Computed values

We ran r²SCAN on Y₂Co₂Zn₃ [C2/m] and found that its magnetic moment per atom is 0.00 μB per atom.